DFT results

r2SCAN+rVV10 predicts that CH4/GaSb(110), clean surface (coverage 0.63 per nm², intact) has a minimum non-bonding separation of adsorbate C from surface Ga of 3.29 angstrom and a largest C-H bond length change upon adsorption of 0.004 angstrom.